Simulation summary

compound	system	method	remark	result
amorphous In-Ga-O with In:Ga = 1:1	Ga atom (bonded to 4 O; 3.60 Å from the defect) at an O vacancy with one H 2.1 Å away (charge -1; as H on metal; the missing O was bonded to 3 Ga; the metals nearest to the vacant site are Ga at 1.7 Å, In at 1.7 Å, Ga at 2.7 Å, Ga at 3.3 Å and Ga at 3.4 Å)	r²SCAN	such values missed their lab check; a learned potential made the glass; metals trap two of the electrons, and in HSE06 such forms are almost never as stable as charge +1; includes a lasting rearrangement of the glass	⁷¹Ga QCC (C_Q) 14.2 MHz; quadrupole asymmetry parameter η 0.70
amorphous In-Ga-O with In:Ga = 1:5	Ga atom (bonded to 4 O; 3.62 Å from the defect) at an O vacancy holding one H (charge -1; as H on metal; the missing O was bonded to 4 Ga; nearest metals Ga at 1.4 Å, Ga at 1.8 Å, Ga at 2.3 Å, Ga at 2.5 Å and Ga at 3.3 Å)	r²SCAN	such values missed their lab check; a learned potential made the glass; it may ionize in a larger cell; metals trap two of the electrons, and in HSE06 such forms are almost never as stable as charge +1	⁷¹Ga QCC (C_Q) -21.3 MHz; quadrupole asymmetry parameter η 0.64
amorphous Ga-Zn-O with Ga:Zn = 2:1	Ga atom (bonded to 4 O; 2.51 Å from the defect) at interstitial H (charge +1; as a hydroxyl; nearest metals Zn at 2.4 Å, Ga at 2.5 Å, Ga at 2.8 Å, Ga at 2.8 Å and Ga at 2.9 Å)	r²SCAN	such values missed their lab check; a learned potential made the glass; includes a lasting rearrangement of the glass	⁷¹Ga QCC (C_Q) -13.9 MHz; quadrupole asymmetry parameter η 0.77
amorphous In-Ga oxide (In:Ga = 2:1)	Ga atom (bonded to 4 O at 1.80 to 1.88 Å), defect-free, quenched sample 3	r2SCAN with semicore states	such values missed their lab check; a learned potential made the glass	⁷¹Ga QCC (C_Q) 24.5 MHz
amorphous In-Ga-Zn oxide (In:Ga:Zn = 1:4:1)	Ga atom (bonded to 4 O; 2.79 Å from the defect) at interstitial H (charge -1; as H on metal; nearest metals Ga at 1.6 Å, Zn at 1.8 Å, Ga at 2.8 Å, Ga at 2.9 Å and In at 3.1 Å)	HSE06 on r2SCAN geometries	such values missed their lab check; a learned potential made the glass; usually not the lowest form at this charge; includes a lasting rearrangement of the glass	⁷¹Ga QCC (C_Q) 17.9 MHz
amorphous In-Ga-O with In:Ga = 3:1	Ga atom (bonded to 4 O; 3.24 Å from the defect) at interstitial H (charge -1; as a hydroxyl; nearest metals In at 2.6 Å, In at 2.6 Å, In at 3.0 Å, In at 3.0 Å and Ga at 3.2 Å)	HSE06 on r2SCAN geometries	such values missed their lab check; a learned potential made the glass; it may ionize in a larger cell; metals trap two of the electrons, and in HSE06 such forms are almost never as stable as charge +1; includes a lasting rearrangement of the glass	⁷¹Ga QCC (C_Q) 26.0 MHz
a-Ga<sub>2</sub>O<sub>3</sub>	Ga atom (bonded to 5 O; 2.59 Å from the defect) at interstitial H (charge -1; as a hydroxyl; nearest metals Ga at 2.4 Å, Ga at 2.4 Å, Ga at 2.6 Å, Ga at 2.6 Å and Ga at 2.6 Å)	HSE06 on r2SCAN geometries	such values missed their lab check; a learned potential made the glass; metals trap two of the electrons; includes a lasting rearrangement of the glass	⁷¹Ga QCC (C_Q) 15.2 MHz
amorphous Ga-Zn-O with Ga:Zn = 1:5	Ga atom (bonded to 4 O at 1.82 to 1.95 Å), quenched sample no. 3, free of defects	r2SCAN with semicore states	such values missed their lab check; a learned potential made the glass	⁷¹Ga QCC (C_Q) 24.2 MHz
low-density a-InGaZnO<sub>4</sub> model with ρ = 5.24 g·cm⁻³	Ga atom (bonded to 4 O; 3.49 Å from the defect) at an O vacancy holding two H (charge 0; as two H on metals; the missing O was bonded to 1 In, 1 Ga and 1 Zn; nearest metals Ga at 1.7 Å, Zn at 2.0 Å, In at 2.6 Å, Zn at 3.0 Å and In at 3.6 Å)	HSE06 on r2SCAN geometries	such values missed their lab check; a learned potential made the glass; includes a lasting rearrangement of the glass	⁷¹Ga QCC (C_Q) 6.9 MHz
amorphous In-Ga-Zn-O (In:Ga:Zn = 2:1:2)	Ga atom (with a share of the trapped electrons; neighbours O at 1.91, 1.96 and 2.01 Å; nearest metal In at 2.78 Å; 1.56 Å from the defect) at an O vacancy with one H 2.2 Å away (charge -1; as H on metal; the missing O was bonded to 3 In and 1 Ga; the metals nearest to the vacant site are Ga at 1.6 Å, In at 2.2 Å, In at 2.5 Å, In at 2.5 Å and Ga at 3.4 Å)	r²SCAN	such values missed their lab check; a learned potential made the glass; it may ionize in a larger cell; metals trap two of the electrons, and in HSE06 such forms are almost never as stable as charge +1	⁷¹Ga QCC (C_Q) -24.3 MHz; quadrupole asymmetry parameter η 0.22
amorphous In-Ga-Zn-O (In:Ga:Zn = 1:2:1)	Ga atom (bonded to 4 O at 1.81 to 1.87 Å) (the higher in coupling of 2 such), quenched sample no. 6, free of defects	LAK on r2SCAN geometries	such values missed their lab check; a learned potential made the glass	⁷¹Ga QCC (C_Q) 15.6 MHz
amorphous In-Ga-Zn-O (In:Ga:Zn = 2:3:1)	Ga atom (bonded to 4 O; 2.71 Å from the defect) at interstitial H (charge -1; as a hydroxyl; nearest metals Ga at 2.3 Å, Ga at 2.3 Å, Ga at 2.7 Å, In at 2.8 Å and In at 2.9 Å)	r²SCAN	such values missed their lab check; a learned potential made the glass; metals trap two of the electrons, and in HSE06 such forms are almost never as stable as charge +1; the sign means little, as η is near 1	⁷¹Ga QCC (C_Q) -12.5 MHz; quadrupole asymmetry parameter η 0.98
amorphous Ga-Zn-O with Ga:Zn = 5:1	Ga atom (bonded to 4 O; 2.34 Å from the defect) at interstitial H (charge +1; as a hydroxyl; nearest metals Ga at 2.3 Å, Ga at 2.4 Å, Ga at 2.6 Å, Zn at 2.6 Å and Ga at 3.1 Å)	LAK on r2SCAN geometries	such values missed their lab check; a learned potential made the glass	⁷¹Ga QCC (C_Q) 18.7 MHz
amorphous Ga-Zn oxide (Ga:Zn = 1:2)	Ga atom (bonded to 5 O; to 4 O without the defect; 3.58 Å from the defect) at an O vacancy (charge +2; the missing O was bonded to 1 Ga and 2 Zn; nearest metals Zn at 1.7 Å, Ga at 2.6 Å, Zn at 3.1 Å, Zn at 3.2 Å and Ga at 3.3 Å)	LAK on r2SCAN geometries	such values missed their lab check; a learned potential made the glass; the sign means little, as η is near 1	⁷¹Ga QCC (C_Q) 23.5 MHz
amorphous In-Ga-O with In:Ga = 1:2	Ga atom (bonded to 4 O at 1.83 to 1.89 Å), quenched sample no. 5, free of defects	LAK on r2SCAN geometries	such values missed their lab check; a learned potential made the glass; the sign means little, as η is near 1	⁷¹Ga QCC (C_Q) -18.0 MHz
amorphous In-Ga-Zn-O (In:Ga:Zn = 2:1:1)	Ga atom (bonded to 4 O; 3.04 Å from the defect) at an O vacancy (charge +2; the missing O was bonded to 1 In, 2 Ga and 1 Zn; nearest metals Ga at 2.1 Å, Ga at 2.3 Å, In at 2.7 Å, Ga at 3.0 Å and Zn at 3.0 Å)	HSE06 on r2SCAN geometries	such values missed their lab check; a learned potential made the glass; includes a lasting rearrangement of the glass	⁷¹Ga QCC (C_Q) 21.7 MHz
amorphous Ga-Zn oxide (Ga:Zn = 1:1)	Ga atom (bonded to 4 O; 2.76 Å from the defect) at an O vacancy holding one H (charge +1; as H on metal; the missing O was bonded to 1 Ga and 3 Zn; nearest metals Ga at 1.9 Å, Zn at 2.1 Å, Zn at 2.7 Å, Ga at 2.8 Å and Zn at 3.1 Å)	HSE06 on r2SCAN geometries	such values missed their lab check; a learned potential made the glass	⁷¹Ga QCC (C_Q) 21.1 MHz
amorphous In-Ga-Zn-O (In:Ga:Zn = 1:3:2)	Ga atom (bonded to 4 O; 3.56 Å from the defect) at an O vacancy with one H 2.1 Å away (charge -1; as H on metal; the missing O was bonded to 1 In, 1 Ga and 1 Zn; the metals nearest to the vacant site are Zn at 1.5 Å, Ga at 1.6 Å, In at 2.4 Å, Ga at 3.1 Å and Zn at 3.3 Å)	r²SCAN	such values missed their lab check; a learned potential made the glass; the structure isn't a minimum in HSE06; metals trap two of the electrons, and in HSE06 such forms are almost never as stable as charge +1	⁷¹Ga QCC (C_Q) -8.3 MHz; quadrupole asymmetry parameter η 0.32
amorphous In-Ga-Zn oxide (In:Ga:Zn = 3:2:1)	Ga atom (bonded to 5 O; 3.70 Å from the defect) at an O vacancy (charge 0; the missing O was bonded to 3 In and 1 Ga; nearest metals In at 1.9 Å, In at 2.1 Å, In at 2.4 Å, Ga at 2.4 Å and Ga at 3.7 Å)	LAK on r2SCAN geometries	such values missed their lab check; a learned potential made the glass; it may ionize in a larger cell	⁷¹Ga QCC (C_Q) -22.7 MHz